Calculated properties

At the DFT (r2SCAN) level, tetragonal Hf₀.₅Zr₀.₅O₂:Ti (P42/nmc, Ti at 6.25% of cations) (in-plane cell vectors of the polar phase's (111) plane scaled by -1% biaxial strain, own orientation of lowest energy, one special quasi-random Hf₁₅Zr₁₅Ti₂O₆₄ cell) (remark: not checked against measurements; the tetragonal cell is distorted, and is tetragonal only on average) shows an orientationally averaged ε∞ of 4.89.

At the DFT (LDA) level, monoclinic (P21/c) HfO2 with Sc on 6.25% of the cation sites and Ta on 6.25% of the cation sites (stress-free, one quasi-random Hf28Sc2Ta2O64 cell) (remark: not checked against measurements) shows an orientationally averaged ε∞ of 5.06.

At the DFT (LDA) level, P42/nmc tetragonal ZrO₂ containing 3.12% gallium and 3.12% niobium on the metal sites (fully relaxed Zr₃₀GaNbO₆₄ supercell, one special quasi-random structure) (remark: not checked against measurements) shows an orientationally averaged ε∞ of 5.61.

According to hybrid DFT (HSE06), tetragonal (P42/nmc) HfO2 with Sn on 12.5% of the cation sites (stress-free, one quasi-random Hf28Sn4O64 cell) (remark: not checked against measurements; the tetragonal cell is distorted, and is tetragonal only on average) has an orientationally averaged ε∞ of 4.37.

At the DFT (LDA) level, HfO₂:Co (Pca2₁, 3.12% cation-site substitution, 1.56% of O sites vacant for charge balance) (fully relaxed Hf₃₁CoO₆₃ supercell, one special quasi-random structure) (remark: not checked against measurements; the gap is narrow, which makes responses unsure) shows an orientationally averaged ε∞ of 5.19.

At the DFT (LDA) level, the P21/c monoclinic phase of Hf₀.₅Zr₀.₅O₂ with Ca dopants on 6.25% of cation sites and Nb co-dopants on 12.5% (fully relaxed Hf₁₃Zr₁₃Nb₄Ca₂O₆₄ supercell, one special quasi-random structure) (remark: not checked against measurements) shows an orientationally averaged ε∞ of 5.29.

According to r²SCAN+rVV10, Ba-doped tetragonal (P42/nmc) HfO₂ with Ba on 3.12% of cation sites and compensating vacancies on 1.56% of O sites (in-plane cell vectors of the polar phase's (111) plane scaled by +3% biaxial strain, own orientation of lowest energy, one special quasi-random Hf₃₁BaO₆₃ cell) (remark: not checked against measurements; the tetragonal cell is distorted, and is tetragonal only on average) has an orientationally averaged ε∞ of 4.64.

At the DFT (PBEsol) level, Yb-doped tetragonal (P42/nmc) HfO₂ with Yb on 6.25% of cation sites and compensating vacancies on 1.56% of O sites (fully relaxed Hf₃₀Yb₂O₆₃ supercell, one special quasi-random structure) (remark: not checked against measurements) shows an orientationally averaged ε∞ of 5.13.